Relaxed structures from a DFT study of these cases:
- an N vacancy with added H near the interface of Si3N4 on the polar faces of GaN
- an N vacancy near the interface of Si3N4 on the polar faces of GaN

They can include metastable forms and reference structures, such as a clean host or a free molecule. Learned potentials proposed many of the starting structures, and made any amorphous part.

A periodic cell (Ga75H22N145Si50, charge +1, net moment 1 μB), relaxed in r2SCAN:
292
Lattice="11.4786 0 0 -0.4415 11.4701 0 -0.2932 -0.2245 23.9293" pbc="T T T"
H 7.256 10.292 0.017
N 10.169 1.233 0.444
N 0.044 6.628 0.545
N 9.192 4.404 0.688
N 1.693 0.433 0.831
N 7.002 1.966 0.793
N 3.852 2.714 0.832
N 0.775 3.566 0.835
N 6.143 4.981 0.764
N 2.173 8.857 0.829
N 10.545 9.635 0.782
N 4.317 11.091 0.771
N 3.065 5.776 0.86
N 8.311 7.355 0.929
N 5.271 8.078 0.891
N 7.425 10.402 1.006
Ga 8.744 2.5 1.254
Ga 10.142 7.84 1.348
Ga 9.239 10.971 1.315
Ga 6.54 0.274 1.446
Ga 3.38 0.901 1.447
Ga 0.412 1.679 1.359
Ga 5.701 3.171 1.408
Ga 10.96 4.872 1.42
Ga 4.759 6.261 1.413
Ga 1.793 7.029 1.367
Ga 0.847 10.184 1.383
Ga 2.594 4.085 1.463
Ga 7.854 5.56 1.464
Ga 3.923 9.339 1.486
Ga 7.004 8.614 1.559
N 0.356 1.741 3.335
N 8.797 2.505 3.27
N 10.968 4.831 3.34
N 10.105 7.846 3.311
N 9.22 10.937 3.296
N 6.533 0.196 3.398
N 3.473 0.948 3.398
N 5.654 3.26 3.367
N 2.57 4.002 3.405
N 7.875 5.548 3.383
N 4.813 6.316 3.384
N 1.691 7.089 3.351
N 3.908 9.364 3.407
N 0.814 10.124 3.357
N 7.001 8.612 3.463
Ga 1.68 0.45 3.984
Ga 10.091 1.236 3.988
Ga 7.012 1.996 3.955
Ga 3.899 2.733 4.023
Ga 0.802 3.509 3.996
Ga 9.211 4.267 3.982
Ga 6.1 5.029 4.018
Ga 3.021 5.806 3.981
Ga -0.054 6.601 4.015
Ga 8.35 7.335 4.016
Ga 2.119 8.862 4.017
Ga 10.53 9.646 3.972
Ga 7.455 10.427 4.003
Ga 4.342 11.157 4.049
Ga 5.226 8.083 4.053
N 6.999 1.986 5.928
N 9.207 4.274 5.936
N 3.007 5.805 5.948
N 10.52 9.645 5.934
N 1.677 0.456 5.959
N 10.085 1.222 5.955
N 3.89 2.742 5.976
N 0.798 3.51 5.955
N 6.104 5.031 5.962
N -0.077 6.582 5.964
N 8.334 7.342 5.959
N 5.215 8.095 5.99
N 2.117 8.874 5.969
N 7.446 10.412 5.958
N 4.332 11.159 5.995
Ga 6.549 0.208 6.587
Ga 3.434 0.965 6.614
Ga 0.37 1.731 6.62
Ga 8.754 2.49 6.58
Ga 5.662 3.24 6.583
Ga 2.565 4.022 6.597
Ga 10.97 4.79 6.592
Ga 7.874 5.55 6.559
Ga 4.769 6.297 6.59
Ga 1.698 7.085 6.594
Ga 10.094 7.877 6.598
Ga 6.993 8.622 6.569
Ga 3.88 9.371 6.603
Ga 0.798 10.151 6.617
Ga 9.209 10.91 6.603
N 8.744 2.492 8.536
N 5.648 3.23 8.538
N 7.861 5.56 8.502
N 4.761 6.284 8.541
N 1.69 7.089 8.543
N 6.977 8.623 8.52
N 3.868 9.357 8.547
N 6.531 0.193 8.553
N 3.427 0.966 8.574
N 0.374 1.729 8.6
N 2.557 4.018 8.561
N 10.975 4.795 8.552
N 10.09 7.904 8.553
N 0.797 10.149 8.597
N 9.205 10.907 8.568
Ga 9.189 4.293 9.122
Ga 6.102 5.011 9.135
Ga 8.318 7.349 9.11
Ga 5.206 8.078 9.115
Ga 10.072 1.226 9.19
Ga 6.978 1.976 9.177
Ga 3.877 2.748 9.208
Ga 0.812 3.515 9.242
Ga 2.984 5.8 9.195
Ga -0.08 6.605 9.153
Ga 2.11 8.858 9.219
Ga 7.431 10.4 9.164
Ga 4.301 11.143 9.159
Ga 1.69 0.444 9.282
Ga 10.528 9.674 9.283
N 8.315 7.364 11.036
N 10.047 1.24 11.134
N 9.175 4.328 11.053
N 6.1 4.975 11.091
N 2.962 5.804 11.15
N -0.106 6.648 11.086
N 5.203 8.039 11.06
N 7.418 10.394 11.135
N 4.258 11.094 11.102
N 6.975 1.954 11.152
N 3.869 2.755 11.171
N 0.796 3.532 11.248
N 2.115 8.831 11.189
N 1.699 0.43 11.275
N 10.533 9.732 11.337
Ga 6.962 8.593 11.63
Ga 6.462 0.146 11.693
Ga 8.754 2.552 11.699
Ga 10.929 4.872 11.662
Ga 7.832 5.596 11.67
Ga 4.759 6.238 11.677
Ga 3.901 9.287 11.717
Ga 5.645 3.205 11.759
Ga 1.634 7.054 11.833
Ga 10.039 7.905 11.765
Ga 3.475 0.963 11.858
Ga 0.328 1.713 11.857
Ga 2.572 4.048 11.916
Ga 9.114 10.997 11.856
Ga 0.907 10.11 12.013
H 3.809 1.107 13.444
H 0.182 1.523 13.396
N 6.109 -0.059 13.528
N 6.902 8.275 13.521
N 8.93 2.926 13.562
N 10.733 5.229 13.602
N 7.992 5.711 13.605
N 4.971 6.084 13.594
N 9.862 7.832 13.71
N 2.925 4.258 13.796
N 1.325 7.152 13.762
N 4.023 8.675 13.762
N 9.046 -0.039 13.922
N 5.573 3.108 13.858
H -0.061 4.575 14.02
N 1.556 9.827 13.976
H 6.545 3.363 14.07
Si 9.108 4.552 14.083
Si 8.252 7.351 14.092
Si 5.434 7.612 14.11
H 4.233 9.626 14.109
Si 4.534 4.606 14.335
Si -0.299 6.866 14.302
H 0.414 2.675 14.441
Si 2.342 8.34 14.5
H 9.343 10.932 14.464
Si 5.595 1.276 14.552
Si 6.975 11.116 14.584
Si 8.838 1.675 14.71
N 0.522 3.411 15.145
N 7.258 1.302 15.266
Si 2.15 3.895 15.267
Si 0.907 10.623 15.272
N 1.52 0.833 15.505
N 3.381 2.745 15.845
N 9.17 4.337 15.756
N 10.696 10.636 15.752
N 4.68 0.42 15.895
N 10.085 1.83 15.921
N 5.76 7.5 15.914
N 6.636 10.039 15.865
N -0.439 6.851 16.047
N 4.734 4.848 16.074
H 5.833 6.469 16.073
Si 10.586 3.464 16.173
N 2.826 8.045 16.181
Si -0.098 0.82 16.308
Si 3.039 1.173 16.276
H 9.074 5.151 16.351
N 1.933 5.258 16.395
Si 7.328 8.501 16.384
Si 4.386 7.926 16.934
N 1.373 10.095 16.914
Si 5.342 10.815 16.895
H 6.438 2.042 17.02
Si 4.56 3.338 16.978
Si 9.816 7.75 16.99
Si 3.428 5.386 17.202
Si 0.474 5.771 17.159
Si -0.267 10.252 17.377
N 4.312 9.547 17.528
N 11.052 4.229 17.603
Si 2.544 9.18 17.628
N 5.725 2.346 17.689
N 2.635 1.355 17.924
H 6.833 6.045 17.862
N -0.094 0.369 18.042
N 6.902 0.087 18.133
N 9.396 6.501 18.094
N 4.102 6.675 18.089
N 7.148 8.729 18.124
N 10.481 8.955 18.073
N 3.514 4 18.186
H 2.136 0.599 18.367
N 0.628 6.74 18.598
H 8.739 2.148 18.696
Si 7.954 6.005 18.819
Si 2.689 2.731 18.935
Si 7.429 10.337 18.863
Si 5.955 1.258 19.12
N 9.653 2.216 19.133
Si 10.073 3.893 19.057
N 8.375 4.436 19.325
N 2.12 8.86 19.347
Si 10.386 0.706 19.446
Si 10.584 6.533 19.386
N 9.018 10.681 19.522
Si 6.534 8.117 19.714
Si 10.169 9.327 19.744
Si 4.306 6.265 19.833
N 5.006 -0.065 19.923
N 1.309 3.03 19.952
Si 1.627 7.265 19.953
N 3.827 2.308 20.119
N 10.939 4.986 20.074
N 5.454 4.894 20.154
N 6.427 2.467 20.338
N 2.595 5.86 20.264
N 7.517 6.856 20.268
N 4.92 7.921 20.251
N 6.672 9.748 20.292
Si 7.14 4.033 20.432
N 9.922 7.78 20.35
N 2.173 0.322 20.497
Si 1.137 4.652 20.611
Si 1.751 10.071 20.617
Si 4.923 3.361 20.75
N 0.012 9.892 20.726
Si 3.809 0.745 20.782
Si 4.812 9.74 20.792
N 11.016 0.945 21.145
Si 1.158 1.601 21.053
H -0.328 10.722 21.228
Si 8.715 7.372 21.493
N 0.736 7.356 21.569
H 0.218 8.236 21.554
N 3.176 9.878 21.674
Si 7.288 10.104 21.905
N 8.385 0.294 22.137
N 7.384 4.292 22.168
N 0.791 4.825 22.318
N 8.226 8.758 22.321
N 4.545 3.634 22.406
N 9.563 6.023 22.37
N 5.562 10.158 22.383
H 7.584 0.827 22.498
N 4.109 0.941 22.459
Si 9.821 1.264 22.511
N 1.702 2.305 22.532
N 10.139 3.036 22.522
H 5.524 6.116 22.557
Si -0.144 6.233 22.657
Si 8.986 4.392 22.843
Si 5.809 4.719 22.945
Si 3.453 2.405 23.041
Si 0.401 3.349 23.044
Si 4.083 10.832 22.955
H 1.936 8.627 23.736
H 10.18 9.395 23.69
H 7.959 7.277 23.848
H 5.017 7.903 23.8

A periodic cell (Ga75H22N145Si50, charge +1, net moment 1 μB), relaxed in r2SCAN:
292
Lattice="11.4786 0 0 -0.4415 11.4701 0 -0.2932 -0.2245 23.9293" pbc="T T T"
H 7.246 10.296 0.02
N 10.163 1.233 0.447
N 0.036 6.628 0.545
N 9.184 4.404 0.689
N 1.688 0.433 0.831
N 6.996 1.965 0.793
N 3.844 2.715 0.837
N 0.766 3.566 0.835
N 6.136 4.981 0.766
N 2.168 8.857 0.829
N 10.541 9.635 0.781
N 4.309 11.092 0.779
N 3.059 5.776 0.857
N 8.306 7.354 0.929
N 5.266 8.078 0.891
N 7.42 10.402 1.008
Ga 8.738 2.499 1.257
Ga 10.136 7.841 1.349
Ga 9.234 10.97 1.317
Ga 6.534 0.274 1.448
Ga 0.408 1.678 1.361
Ga 5.696 3.17 1.409
Ga 10.953 4.872 1.421
Ga 4.752 6.262 1.413
Ga 1.788 7.029 1.365
Ga 0.843 10.184 1.383
Ga 3.374 0.902 1.451
Ga 2.587 4.086 1.464
Ga 7.848 5.561 1.465
Ga 3.918 9.338 1.489
Ga 6.999 8.614 1.559
N 0.355 1.74 3.335
N 8.794 2.503 3.27
N 10.965 4.831 3.34
N 1.69 7.089 3.349
N 10.104 7.845 3.31
N 9.218 10.936 3.295
N 6.531 0.195 3.399
N 3.471 0.947 3.4
N 5.652 3.258 3.367
N 2.568 4.002 3.405
N 7.873 5.548 3.383
N 4.811 6.315 3.383
N 3.906 9.363 3.408
N 0.813 10.123 3.357
N 6.999 8.611 3.462
Ga 1.679 0.449 3.985
Ga 10.09 1.235 3.988
Ga 7.01 1.995 3.956
Ga 3.897 2.733 4.023
Ga 0.801 3.508 3.996
Ga 9.209 4.266 3.982
Ga 6.098 5.028 4.016
Ga 3.019 5.806 3.98
Ga -0.054 6.601 4.014
Ga 8.349 7.334 4.015
Ga 2.118 8.861 4.017
Ga 10.529 9.646 3.971
Ga 7.454 10.426 4.003
Ga 4.34 11.156 4.05
Ga 5.224 8.082 4.052
N 7.001 1.984 5.927
N 9.21 4.272 5.935
N 3.01 5.803 5.946
N 10.523 9.644 5.933
N 1.681 0.454 5.959
N 10.088 1.22 5.953
N 3.893 2.74 5.974
N 0.802 3.508 5.953
N 6.106 5.029 5.96
N -0.074 6.581 5.962
N 8.336 7.341 5.957
N 5.217 8.094 5.987
N 2.12 8.873 5.968
N 7.448 10.412 5.956
N 4.335 11.158 5.995
Ga 6.552 0.206 6.59
Ga 3.438 0.963 6.615
Ga 0.374 1.729 6.618
Ga 8.756 2.487 6.577
Ga 5.665 3.238 6.582
Ga 2.569 4.021 6.595
Ga 10.975 4.788 6.587
Ga 7.876 5.548 6.556
Ga 4.772 6.297 6.587
Ga 1.702 7.084 6.593
Ga 10.096 7.876 6.594
Ga 6.995 8.623 6.566
Ga 3.884 9.37 6.603
Ga 0.801 10.149 6.616
Ga 9.211 10.908 6.602
N 8.749 2.488 8.533
N 5.654 3.227 8.536
N 10.985 4.792 8.546
N 7.867 5.557 8.498
N 4.769 6.284 8.536
N 1.7 7.087 8.542
N 6.983 8.623 8.514
N 3.876 9.356 8.546
N 6.537 0.191 8.554
N 3.434 0.963 8.574
N 0.381 1.726 8.596
N 2.566 4.016 8.559
N 10.097 7.902 8.55
N 0.804 10.147 8.595
N 9.208 10.904 8.567
Ga 9.197 4.289 9.108
Ga 6.104 5.01 9.131
Ga -0.071 6.603 9.142
Ga 8.321 7.349 9.101
Ga 5.215 8.077 9.118
Ga 10.08 1.223 9.186
Ga 6.983 1.974 9.179
Ga 3.885 2.746 9.21
Ga 0.824 3.51 9.235
Ga 2.997 5.798 9.194
Ga 2.121 8.859 9.217
Ga 7.435 10.396 9.169
Ga 4.308 11.14 9.164
Ga 1.698 0.442 9.279
Ga 10.535 9.674 9.277
N 9.192 4.321 11.038
N 8.321 7.363 11.024
N 10.06 1.235 11.129
N 6.105 4.973 11.082
N 2.98 5.801 11.147
N -0.092 6.644 11.079
N 5.219 8.038 11.056
N 7.425 10.39 11.141
N 4.269 11.091 11.106
N 6.984 1.954 11.155
N 3.879 2.752 11.172
N 0.813 3.526 11.243
N 2.129 8.833 11.184
N 1.71 0.427 11.271
N 10.541 9.731 11.333
Ga 10.946 4.861 11.635
Ga 7.842 5.588 11.64
Ga 6.47 0.145 11.702
Ga 8.766 2.547 11.688
Ga 4.777 6.247 11.694
Ga 10.042 7.904 11.736
Ga 6.97 8.586 11.651
Ga 3.921 9.281 11.73
Ga 5.653 3.208 11.765
Ga 1.657 7.054 11.809
Ga 3.486 0.96 11.858
Ga 0.341 1.708 11.854
Ga 2.588 4.047 11.92
Ga 9.12 10.996 11.854
Ga 0.916 10.108 12.006
H 3.805 1.106 13.445
H 0.203 1.516 13.394
N 6.116 -0.048 13.538
N 8.976 2.921 13.549
N 6.931 8.261 13.539
N 10.768 5.214 13.594
N 8.014 5.683 13.557
N 4.983 6.094 13.597
N 9.879 7.806 13.687
N 4.046 8.675 13.742
N 2.931 4.267 13.8
N 1.351 7.156 13.751
N 9.054 -0.026 13.921
N 5.571 3.118 13.859
H -0.029 4.555 14.012
N 1.554 9.82 13.977
H 6.54 3.375 14.08
Si 9.127 4.545 14.054
Si 8.263 7.309 14.081
H 4.26 9.619 14.107
Si -0.275 6.847 14.204
Si 5.468 7.597 14.194
Si 4.543 4.632 14.346
H 0.431 2.655 14.447
Si 2.388 8.351 14.477
H 9.341 10.939 14.466
Si 5.598 1.293 14.554
Si 6.985 11.147 14.597
Si 8.849 1.682 14.702
N 0.536 3.398 15.146
N 7.265 1.345 15.254
Si 2.167 3.883 15.267
Si 0.898 10.599 15.28
N 1.515 0.804 15.527
N 9.224 4.372 15.728
N 3.365 2.719 15.847
N 10.684 10.621 15.762
N 4.683 0.423 15.899
N 10.087 1.827 15.928
N 5.766 7.629 15.901
N 6.694 10.126 15.911
N 4.695 4.824 16.076
N -0.347 6.95 16.066
Si 10.598 3.453 16.162
H 0.399 7.649 16.213
N 2.834 8.033 16.167
Si -0.104 0.805 16.315
Si 3.038 1.153 16.286
H 9.034 5.142 16.357
N 1.928 5.244 16.41
Si 7.209 8.522 16.394
Si 4.435 7.907 16.898
N 1.346 10.027 16.916
Si 5.338 10.826 16.905
H 6.424 2.046 17.038
Si 4.539 3.33 16.975
Si 9.645 7.828 17.02
Si 3.448 5.389 17.199
Si 0.504 5.676 17.24
Si -0.282 10.244 17.392
N 4.306 9.549 17.53
N 11.039 4.21 17.61
Si 2.571 9.16 17.627
N 5.705 2.346 17.701
H 6.797 6.046 17.844
N 2.633 1.339 17.936
N -0.102 0.36 18.052
N 9.367 6.494 18.061
N 4.077 6.689 18.096
N 7.127 8.74 18.143
N 10.444 8.955 18.084
N 6.89 0.102 18.159
N 3.497 3.995 18.189
H 2.142 0.584 18.388
N 0.615 6.737 18.595
H 8.723 2.134 18.701
Si 7.915 5.998 18.801
Si 2.679 2.726 18.938
Si 7.41 10.345 18.878
Si 5.938 1.262 19.134
N 9.637 2.208 19.14
Si 10.045 3.883 19.078
N 8.355 4.435 19.321
Si 10.556 6.537 19.365
N 2.108 8.851 19.354
Si 10.375 0.701 19.457
N 9.002 10.682 19.538
Si 6.515 8.118 19.722
Si 4.289 6.27 19.826
Si 10.148 9.329 19.762
N 4.991 -0.064 19.938
N 1.29 3.026 19.95
Si 1.616 7.265 19.967
N 3.806 2.308 20.135
N 10.922 4.992 20.062
N 5.437 4.897 20.159
N 6.409 2.471 20.349
N 2.575 5.853 20.267
N 7.504 6.852 20.26
N 9.903 7.772 20.341
N 4.904 7.92 20.267
N 6.656 9.748 20.307
Si 7.119 4.038 20.435
N 2.158 0.317 20.505
Si 1.125 4.649 20.613
Si 1.74 10.065 20.623
N -0.003 9.888 20.735
Si 3.794 0.743 20.793
Si 4.904 3.365 20.756
Si 4.798 9.739 20.803
Si 1.146 1.599 21.057
N 11.005 0.942 21.152
H -0.338 10.723 21.233
Si 8.698 7.362 21.49
N 0.72 7.356 21.573
H 0.205 8.238 21.561
N 3.162 9.876 21.684
Si 7.275 10.1 21.915
N 8.373 0.289 22.147
N 7.372 4.296 22.17
N 0.771 4.823 22.315
N 8.218 8.752 22.318
N 4.532 3.636 22.413
N 9.55 6.019 22.369
N 5.549 10.153 22.396
H 7.574 0.821 22.516
N 4.095 0.94 22.468
Si 9.809 1.261 22.518
N 1.691 2.306 22.533
N 10.126 3.034 22.521
H 5.511 6.119 22.561
Si -0.159 6.232 22.659
Si 8.973 4.39 22.845
Si 5.797 4.721 22.948
Si 3.442 2.406 23.046
Si 0.388 3.347 23.045
Si 4.071 10.831 22.964
H 1.934 8.629 23.736
H 10.177 9.395 23.689
H 7.955 7.277 23.848
H 5.011 7.905 23.801

A periodic cell (Ga75H22N145Si50, charge +1, net moment 1 μB), relaxed in r2SCAN:
292
Lattice="11.4786 0 0 -0.4415 11.4701 0 -0.2932 -0.2245 23.9293" pbc="T T T"
H 7.262 10.303 0.012
N 10.174 1.236 0.447
N 0.046 6.632 0.543
N 9.198 4.408 0.686
N 1.698 0.436 0.83
N 7.008 1.968 0.791
N 3.859 2.718 0.833
N 0.779 3.567 0.838
N 6.15 4.984 0.76
N 2.177 8.86 0.831
N 10.55 9.639 0.783
N 4.324 11.091 0.772
N 3.069 5.778 0.857
N 8.316 7.359 0.926
N 5.275 8.081 0.89
N 7.431 10.405 1.002
Ga 8.748 2.502 1.259
Ga 9.243 10.973 1.32
Ga 6.546 0.277 1.448
Ga 3.385 0.903 1.448
Ga 0.418 1.68 1.365
Ga 5.708 3.174 1.411
Ga 10.965 4.874 1.424
Ga 4.762 6.264 1.413
Ga 1.798 7.032 1.369
Ga 10.146 7.845 1.352
Ga 0.852 10.188 1.387
Ga 2.6 4.088 1.466
Ga 7.859 5.565 1.465
Ga 3.927 9.341 1.49
Ga 7.008 8.619 1.558
N 0.36 1.744 3.338
N 8.801 2.509 3.272
N 10.972 4.835 3.341
N 10.109 7.85 3.312
N 9.224 10.941 3.298
N 6.537 0.199 3.399
N 3.477 0.951 3.398
N 5.658 3.263 3.368
N 2.574 4.005 3.406
N 7.879 5.553 3.382
N 4.817 6.319 3.383
N 1.695 7.092 3.351
N 3.911 9.368 3.408
N 0.818 10.128 3.36
N 7.005 8.616 3.461
Ga 1.685 0.453 3.989
Ga 10.095 1.24 3.993
Ga 7.015 1.999 3.96
Ga 3.903 2.736 4.026
Ga 0.806 3.512 4
Ga 9.215 4.271 3.986
Ga 6.104 5.033 4.02
Ga 3.025 5.81 3.985
Ga -0.049 6.605 4.019
Ga 8.354 7.339 4.018
Ga 2.122 8.865 4.021
Ga 10.534 9.65 3.977
Ga 7.459 10.43 4.007
Ga 5.23 8.087 4.055
Ga 4.346 11.161 4.052
N 7.002 1.99 5.93
N 9.21 4.278 5.938
N 3.01 5.809 5.949
N 10.524 9.649 5.938
N 1.681 0.46 5.963
N 10.089 1.226 5.958
N 3.893 2.746 5.977
N 0.801 3.515 5.957
N 6.107 5.036 5.962
N -0.074 6.586 5.966
N 8.338 7.347 5.96
N 5.219 8.099 5.99
N 2.12 8.878 5.972
N 7.45 10.417 5.96
N 4.335 11.163 5.996
Ga 6.552 0.211 6.593
Ga 3.438 0.968 6.62
Ga 0.374 1.736 6.626
Ga 8.757 2.495 6.584
Ga 5.665 3.245 6.586
Ga 2.568 4.027 6.601
Ga 10.973 4.795 6.596
Ga 7.877 5.556 6.563
Ga 4.772 6.303 6.593
Ga 1.7 7.09 6.6
Ga 10.096 7.881 6.603
Ga 6.996 8.627 6.574
Ga 3.884 9.375 6.607
Ga 0.801 10.155 6.624
Ga 9.212 10.914 6.609
N 8.746 2.498 8.538
N 5.649 3.235 8.539
N 7.863 5.566 8.504
N 4.763 6.29 8.54
N 1.691 7.094 8.548
N 6.98 8.627 8.521
N 3.87 9.362 8.548
N 6.533 0.196 8.556
N 3.429 0.969 8.578
N 0.377 1.734 8.604
N 2.559 4.023 8.563
N 10.977 4.8 8.555
N 10.092 7.908 8.557
N 0.799 10.155 8.603
N 9.207 10.911 8.573
Ga 9.19 4.3 9.124
Ga 6.102 5.018 9.139
Ga 8.32 7.356 9.117
Ga 5.21 8.084 9.123
Ga 10.075 1.232 9.193
Ga 6.978 1.981 9.178
Ga 3.879 2.753 9.211
Ga 0.815 3.522 9.246
Ga 2.989 5.806 9.2
Ga -0.078 6.61 9.161
Ga 2.115 8.864 9.227
Ga 7.432 10.402 9.172
Ga 4.303 11.144 9.169
Ga 1.692 0.449 9.289
Ga 10.531 9.677 9.29
N 8.317 7.372 11.04
N 10.049 1.248 11.137
N 9.175 4.337 11.055
N 6.099 4.983 11.089
N -0.107 6.652 11.097
N 5.207 8.046 11.06
N 7.42 10.397 11.142
N 4.26 11.094 11.111
N 6.973 1.96 11.151
N 3.868 2.758 11.171
N 2.965 5.81 11.152
N 2.117 8.837 11.192
N 1.7 0.437 11.285
N 0.798 3.54 11.253
N 10.534 9.735 11.345
Ga 6.464 0.15 11.698
Ga 8.749 2.56 11.692
Ga 10.929 4.876 11.664
Ga 7.828 5.607 11.673
Ga 4.763 6.253 11.693
Ga 6.96 8.594 11.655
Ga 3.906 9.283 11.743
Ga 5.643 3.215 11.758
Ga 1.639 7.06 11.835
Ga 10.036 7.909 11.779
Ga 3.481 0.967 11.86
Ga 0.33 1.721 11.862
Ga 2.578 4.056 11.92
Ga 9.116 11.003 11.853
Ga 0.91 10.113 12.021
H 0.177 1.545 13.403
N 6.121 -0.039 13.534
H 3.827 1.117 13.45
N 6.906 8.273 13.536
N 8.934 2.944 13.555
N 10.742 5.229 13.626
N 7.998 5.715 13.6
N 4.97 6.093 13.592
N 9.866 7.827 13.728
N 4.018 8.673 13.749
N 5.569 3.119 13.848
N 2.933 4.257 13.798
N 1.332 7.155 13.764
N 9.056 -0.014 13.926
H -0.041 4.578 14.021
N 1.546 9.829 13.984
H 6.544 3.368 14.051
Si 9.121 4.57 14.072
Si 8.247 7.354 14.118
H 4.231 9.611 14.124
Si 5.442 7.601 14.187
Si 4.545 4.629 14.341
Si -0.286 6.871 14.307
Si 5.585 1.295 14.541
H 0.406 2.692 14.454
Si 2.354 8.343 14.501
H 9.342 10.945 14.469
Si 6.983 11.156 14.597
Si 8.852 1.687 14.695
N 0.524 3.429 15.158
N 7.262 1.357 15.255
Si 2.168 3.894 15.267
Si 0.902 10.624 15.28
N 1.502 0.836 15.512
N 3.364 2.722 15.847
N 9.211 4.44 15.772
N 10.692 10.636 15.777
N 4.679 0.424 15.894
N 10.075 1.852 15.947
N 5.739 7.625 15.89
N 6.686 10.123 15.898
N 4.725 4.811 16.073
N -0.404 6.857 16.059
Si 10.604 3.482 16.184
H 8.355 4.087 16.195
N 2.831 8.05 16.185
Si -0.109 0.823 16.321
Si 3.03 1.155 16.282
Si 7.206 8.501 16.338
N 1.967 5.259 16.392
Si 9.832 7.849 16.894
Si 4.429 7.915 16.898
N 1.391 10.107 16.925
Si 5.338 10.82 16.892
H 6.412 2.009 17.012
Si 4.546 3.319 16.969
Si 0.536 5.793 17.149
Si 3.474 5.385 17.192
H 9.476 5.704 17.336
Si -0.243 10.261 17.396
N 4.319 9.552 17.541
N 11.066 4.244 17.623
Si 2.575 9.176 17.614
N 5.721 2.34 17.692
H 6.811 6.036 17.832
N 2.639 1.347 17.935
N 9.382 6.48 18.021
N 6.906 0.095 18.142
N -0.089 0.375 18.059
N 4.1 6.684 18.093
N 7.168 8.722 18.108
N 10.506 8.949 18.075
N 3.517 3.996 18.189
H 2.168 0.585 18.395
N 0.647 6.737 18.598
H 8.715 2.15 18.789
Si 7.885 6.002 18.834
Si 7.435 10.334 18.843
Si 2.692 2.73 18.935
Si 5.956 1.251 19.12
Si 10.108 3.869 19.087
N 9.658 2.21 19.16
N 8.389 4.445 19.31
N 2.126 8.859 19.349
Si 10.627 6.517 19.39
Si 10.392 0.694 19.463
N 9.022 10.671 19.521
Si 6.522 8.133 19.69
Si 10.17 9.32 19.733
Si 4.311 6.27 19.817
N 5.006 -0.064 19.93
N 1.306 3.028 19.956
Si 1.646 7.27 19.956
N 3.822 2.31 20.131
N 5.468 4.894 20.147
N 10.951 4.984 20.086
N 6.433 2.464 20.333
N 2.603 5.858 20.277
N 7.506 6.867 20.256
N 9.888 7.752 20.281
N 4.921 7.924 20.254
N 6.675 9.752 20.28
Si 7.148 4.023 20.431
N 2.172 0.314 20.505
Si 1.164 4.652 20.624
Si 1.754 10.063 20.619
Si 4.927 3.363 20.745
N 0.006 9.872 20.732
Si 3.809 0.744 20.788
Si 4.812 9.741 20.789
Si 1.162 1.596 21.06
N 11.022 0.933 21.159
H -0.335 10.697 21.242
N 0.715 7.349 21.548
Si 8.716 7.366 21.482
H 0.21 8.237 21.539
N 3.179 9.874 21.68
Si 7.295 10.105 21.892
N 8.391 0.293 22.136
N 7.395 4.291 22.161
N 0.796 4.827 22.324
N 8.25 8.762 22.296
N 4.554 3.635 22.402
N 9.565 6.025 22.361
N 5.57 10.154 22.378
H 7.59 0.821 22.505
N 4.114 0.939 22.463
Si 9.827 1.262 22.52
N 1.709 2.308 22.533
N 10.147 3.036 22.52
H 5.538 6.117 22.55
Si -0.142 6.232 22.66
Si 8.993 4.39 22.845
Si 5.816 4.719 22.943
Si 3.462 2.406 23.042
Si 0.408 3.349 23.049
Si 4.091 10.83 22.956
H 1.943 8.635 23.738
H 10.187 9.4 23.692
H 7.967 7.277 23.844
H 5.018 7.907 23.799
